CoAl6Si2 (No. 189) by DFT-PBEsol → electronic density of states near the Fermi level (within about 0.4 eV) 0.253 states/eV per atom, Hill-averaged shear modulus GH 68.04 GPa, isotropic Young's modulus in the Voigt–Reuss–Hill (VRH) scheme 168.1 GPa, elastic stiffness c11 209.4 GPa, elastic stiffness c12 70.28 GPa, elastic stiffness c13 54.43 GPa